Computed values

| Crystal | Symmetry | Case | Method | Mean atomic volume [Å^3/atom] |
|---|---|---|---|---|
| Cu2CN2 | I4/mmm | -0.75% equibiaxial strain in (100) | GGA-PBEsol | 11.8 |